First-principles data

crystal, symmetry, method, result
ordered Hf0.3Zr0.7, Immm, r2SCAN, "ε″ (interband, 3 eV) 16; ε″ (interband, 5 eV) 7.6"
cryolite-type sodium hexafluorovanadate(III), -, r2SCAN+U, saturation magnetization 0.19 T
Cr2MoO8, Cm, r2SCAN+U+rVV10, Cr–O nearest-neighbor distance 1.55 Å; Mo–O nearest-neighbor distance 1.69 Å
C22H32NiO4P2S4, P-1, r2SCAN+rVV10, enthalpy of formation -0.2 eV per atom